First-principles data

## Sr2UTiS6 in No. 12
r2SCAN results
E_f: -1.93 eV per atom

## Cu3Ag in No. 129
r2SCAN results
average volume of copper atoms by Bader partitioning: 11.8 Å³
average volume of silver atoms by Bader partitioning: 16.4 Å³

## La5IrIn2 in No. 55
r2SCAN results
spectral width of the indefinite-permittivity range: 0.00 eV
average interband dielectric loss factor ε″ over the 800–2500 nm band: 38

## Ba2NiIr3Sn4 in No. 115
r2SCAN results
Ba-site Vzz: 3.27 ×10²¹ V/m²
η of the EFG at Ba: 0.60
unsigned quadrupole coupling constant (QCC) of Ba: 18.7 MHz
highest nuclear quadrupole resonance frequency of barium: 9.87 MHz
Ni-site Vzz: 1.84 ×10²¹ V/m²
η of the EFG at Ni: 0.00

## Cs2RbCa2F7 in No. 139
HSE06 results
computed VBM–CBM gap: 8.30 eV

## CaSnWO6 in No. 163
r2SCAN shifted to the HSE06 gap results
static refractive index n(0): 2.03
electronic dielectric constant: 4.13
optical constant n at 589 nm: 2.09
long-wavelength Δn: 0.130
optical anisotropy Δn (589 nm): 0.144
Abbe no.: 23

## Cs3WF8 in I-42m
r2SCAN+U results
average volume of cesium atoms by Bader partitioning: 35.9 Å³
average volume of tungsten atoms by Bader partitioning: 8.9 Å³
average volume of fluorine atoms by Bader partitioning: 14.3 Å³

## monoclinic Sm2SiO4Te
HSE06 results
remark: 4f levels left out
computed VBM–CBM gap: 2.51 eV

## Rb3(CO3)F in No. 167
r2SCAN results
F 2p orbital occupancy per atom: 5.9
centroid of the occupied F 2p PDOS (E_VBM = 0): -2.86 eV

## CaRhSn in Pnma
r2SCAN results
interband imaginary permittivity ε″ at 3 eV: 11
interband imaginary permittivity ε″ at 5 eV: 6.1

## TiV3 in No. 225
r2SCAN results
real dielectric function ε1(633 nm): 2.0
ε2 at 633 nm: 19

## C20H14Cl6Hg3N4 in No. 2
r2SCAN+rVV10 results
conduction-band effective mass: 1.30 m_e

## YSBr in Pmmn
r2SCAN with spin–orbit coupling results
bandgap (r2SCAN, SOC included): 3.22 eV

## Ba2UOsO8 in No. 2
HSE06 results
computed VBM–CBM gap: 1.81 eV

## TbCo4B in No. 191
r2SCAN results
volume-normalised absorption cross-section of a small spherical particle in water over 400–700 nm: 15 μm²/μm³
volume-normalised absorption cross-section of a small spherical particle in water over 700–1350 nm: 4.2 μm²/μm³

## Sr2FeO3Br in No. 129
r2SCAN+U+rVV10 results
bulk modulus K: 57 GPa

## TiCoCuZn in No. 216
r2SCAN results
electronic DOS at the Fermi energy: 0.48 per eV per atom

## Sc4RuRh3 in I4/mmm
r2SCAN results
average volume per atom: 16.4 Å³ per atom

## InCrTaO6 in No. 102
r2SCAN+U results
average on-site plus induced spin moment μs per Cr: 2 μB

## LuSCl in Pmmn
r2SCAN results
electronic band gap at the r2SCAN level without SOC: 3.19 eV

## Rb3AgI2 in I4/mmm
r2SCAN+rVV10 results
energy separation ΔE to the next valence band: 1.95 eV

## Li3USn2S6 in C2/m
r2SCAN results
conduction-band effective mass: 9.00 m_e

## KTlCrO4 in No. 63
r2SCAN with spin–orbit coupling results
spin splitting of the valence band: 0.00 meV
valence-band spin-splitting constant: 0.00 eV Å
energy separation of the spin-split conduction bands: 0.00 meV
conduction-band spin-splitting constant α: 0.00 eV Å

## CaIn2SnBr6 in No. 146
r2SCAN+rVV10 results
conduction-band density-of-states effective mass: 1.3 m_e
NC (300 K): 3.8e+19 cm⁻³
energy separation between the two lowest conduction bands: 0.51 eV
hole mass: 1.5 m_e
valence-band density-of-states effective mass: 1.4 m_e
effective density of states in the valence band at 300 K: 4.2e+19 cm⁻³